Simulation summary

According to r²SCAN+rVV10, a bilayer of WSSe (Se-W-S from the bottom) on WSSe (S-W-Se from the bottom) with its upper layer shifted 1/6 of the cell's long diagonal from AbA AbA stacking (under a vertical pressure of 1 GPa, sites lettered from the bottom, anions in capitals, AbA BcB is at 1/3) (remark: not checked against measurements) has an energy (enthalpy) relative to AbA BcB stacking of 55.91 meV per unit cell, an interlayer spacing between the facing atomic planes of 3.508 Å and an electrostatic potential step (vacuum above minus below) of -8.2 mV.